{"compound": "substitutional bismuth on an molybdenum site in a-MoN", "system": "averaged over sites", "method": "PBEsol on r2SCAN geometries", "remark": "not checked against measurements; a learned potential made the glass; only 1 site gave a value; sites were chosen for an easy hop of the host's atom", "E_a(vacancy hop) − E_a(Mo self-hop), from barrier difference minus vacancy binding [eV]": -2.90}